DFT results

amorphous 2:3:1 indium-gallium-zinc oxide, non-defective
functional: r2SCAN meta-GGA
remark: such values missed their lab check; a learned potential made the glass
highest average absolute ⁶⁷Zn quadrupole coupling constant C_Q of 8 quenched models: 23.3 MHz
1σ quench-to-quench scatter of the mean absolute C_Q of ⁶⁷Zn (8 quenched samples): 1.2 MHz
average magnitude of the ⁷¹Ga quadrupole coupling constant C_Q, mean of 8 quenched samples: 15.9 MHz
mean size of the quadrupole coupling C_Q of ⁷¹Ga, lowest of 8 quenched samples: 13.6 MHz
mean size of the quadrupole coupling C_Q of ⁷¹Ga, highest of 8 quenched samples: 17.7 MHz
1σ configurational spread of the mean ⁷¹Ga quadrupole coupling magnitude C_Q among 8 quenched configurations: 1.4 MHz

a-In-Zn-O (cation ratio In:Zn = 1:2), 48 Zn atoms, quenched sample no. 6, free of defects
functional: r2SCAN with semicore states
remark: such values missed their lab check; a learned potential made the glass
overall mean magnitude of the ⁶⁷Zn NMR quadrupolar coupling C_Q: 19.8 MHz
average magnitude of C_Q(⁶⁷Zn) for the 42 Zn atoms bonded to 4 O: 20.4 MHz
average magnitude of C_Q(⁶⁷Zn) for the 6 Zn atoms bonded to 5 O: 15.4 MHz